DFT results

Fe$_2$PtCo (space group Cmmm, no. 65) / PBEsol / computed band gap: 0.00 eV
VSnSe$_4$, free-standing 2D crystal, +2% uniaxial strain along a shortest lattice vector, other dimensions held / PBE / computed band gap: 0.00 eV
Cs$_5$LiSe$_3$ (space group P-62m, no. 189), at 2 GPa / GLLB-SC / computed smallest direct gap: 4.227 eV
NbSnC2 (space group R3m) / PET-OMAD-S (machine-learned potential) / lowest optical phonon at the zone centre (negative if imaginary): 87.42 cm⁻¹
CdBe$_3$Te$_4$ (space group P-43m, no. 215) / PBEsol / Poisson's ratio (Hill average): 0.280 / longitudinal speed of sound in a polycrystal: 4.128 km/s / transverse speed of sound in a polycrystal: 2.281 km/s / elastic Debye temperature: 258.9 K
Hg$_3$Zn$_2$Se$_2$Te$_3$ (space group R3m, no. 160), -2.4% uniaxial strain along [11-20] / Stillinger-Weber (force field) / volume: 28.8 Å³/atom
Li6SiWO8 (space group Pm) / PBE / density: 3.635 g/cm³ / mean distance to the nearest neighbour: 1.797 Å / lattice constant a: 5.013 Å / lattice constant b: 6.357 Å / lattice constant c: 5.470 Å / β of the conventional cell: 90.06 °
CoAl$_7$ (space group Pmmm, no. 47), +1.5% biaxial strain in the (001) plane / PBEsol / volume: 15.0 Å³/atom